Simulation summary

r²SCAN+rVV10 gives tantalum niobium selenide (TaNb2Se5) (Cmcm) a formation energy per atom of -1.01 eV/atom.